DFT results

Q: What does DD-RSH-CAM with spin-orbit coupling give for TaBO4 (space group I41/amd)?
A: The calculated excess of the least direct gap over the band gap by DD-RSH-CAM is 0.05 eV.